GGA-PBEsol gives GdTi7C8 [No. 69] (short dopant–dopant distance) a shortest Gd–Gd distance of 3.108 Å.